DFT results

formula, symmetry, functional, remark, calculated band gap [eV]
CsIn2PuI6, P1, HSE, -, 1.87
RbAu3S2, P-3m1, HSE, -, 2.35
Sn2TaNbS4, P-6m2, HSE, -, 0.00
AuRh5Se8, F-43m, r²SCAN, -, 0.00
CsKLiBi, R3m, r²SCAN+rVV10, -, 0.35
La5GaTe8, I-4, r²SCAN+rVV10, -, 1.16
La2Ce2H9, I4/mmm, r²SCAN, -, 0.00
Mg2Pt2Ge, C2/c, r²SCAN, -, 0.00
LiSr2AtO6, C2/m, HSE, -, 2.80
Bi5Ru2O12, C2/m, HSE, -, 1.58
K3CeDy3S8, R-3m, HSE, 4f levels left out, 2.54
Se2Br2 (selenium(I) bromide), P2_1/c, HSE, -, 2.53